formula	space group	functional	average volume per atom [Å3/atom]
Ge7C	Pm	HSE06	19.8
Rb<sub>2</sub>MoF<sub>4</sub>Br<sub>2</sub>	I4/mmm	LDA	20.5
Ca<sub>2</sub>CuO<sub>2</sub>F<sub>2</sub>	I4/mmm	HSE06	12.8
HfVGe2	Imm2	LDA	17.0